Simulation summary

Rh_3 cluster on α-cristobalite SiO2(101) with 4.9 single silanols per nm², most favorable lying-down configuration
functional: r²SCAN+rVV10
remark: may include a change of the surface itself; the flat form isn't level
shortest Rh-Rh distance within the cluster: 2.34 Å
shortest distance to a surface H atom: 2.26 Å
net Bader charge on the cluster: 0.10 e
net Hirshfeld spin moment on the cluster: 3.0 μB
adhesion energy against the free cluster frozen in this shape (positive if bound): 1.59 eV

a 6-atom Rh cluster on bare TiN(100), lowest heaped or upright form
functional: r²SCAN+rVV10
shortest Rh-Rh distance within the cluster: 2.55 Å
shortest distance to a surface N atom: 1.96 Å
net Bader charge on the cluster: -1.60 e
net Hirshfeld spin moment on the cluster: 0.0 μB
adhesion energy against the free cluster frozen in this shape (positive if bound): 13.30 eV

a 2-atom Rh cluster on Ru(0001), with a full layer of H in fcc hollows, lowest form found, including any reaction with the surface
functional: r²SCAN+rVV10
remark: it reacts with the surface, and a lower structure may well be missing
shortest Rh-Rh distance within the cluster: 2.64 Å
shortest distance to a surface H atom: 1.74 Å
net Bader charge on the cluster: 0.20 e
net Hirshfeld spin moment on the cluster: 0.0 μB
adhesion energy against the free cluster frozen in this shape (positive if bound): 7.05 eV

Rh_2 on Si(111):CH3, one CH3 per outermost Si atom, most favorable lying-down configuration
functional: r²SCAN+rVV10
remark: a lower flat form between the capping groups may have been missed
shortest Rh-Rh distance within the cluster: 2.28 Å
shortest distance to a surface H atom: 2.01 Å
net Bader charge on the cluster: 0.01 e
net Hirshfeld spin moment on the cluster: 3.8 μB
adhesion energy against the free cluster frozen in this shape (positive if bound): 0.63 eV

Rh3/MoS2 monolayer, freestanding, with 1 in 16 top S atoms vacant, energetically preferred 3D or upright adsorption geometry
functional: r²SCAN+rVV10
shortest Rh-Rh distance within the cluster: 2.39 Å
shortest distance to a surface S atom: 2.28 Å
net Bader charge on the cluster: 0.04 e
net Hirshfeld spin moment on the cluster: 2.6 μB
adhesion energy against the free cluster frozen in this shape (positive if bound): 5.32 eV